DFT results

According to r²SCAN, Cu1 Ge2 Y2 (C2/m) has a bulk modulus of 92 GPa.